Crystal & Space group & Case & Method & Remark & ΔE$_{sub}$ [eV] \\
\hline
Cr & Pm$\bar{3}$n & substitutional silicon (14-fold site), 1 in 32 & r²SCAN-L & doubtful: it includes the strain energy of another functional's geometry & -0.6 \\